Crystal & Space group & System & Theory & log₁₀ of the gallium self-diffusion coefficient (or its upper limit) from molecular dynamics with a universal machine-learning potential at 1200 K with 2% of Ga sites vacant [cm²/s] & Activation energy of gallium self-diffusion with 2% vacancies on the gallium sublattice from molecular dynamics with a universal machine-learning interatomic potential [eV] \\
\hline
Zr2Ga3 & Fdd2 & element: Ga, temperature: 1200, vacancies: 2 & PET-MAD, by classical dynamics & -7.34 & 0.55 \\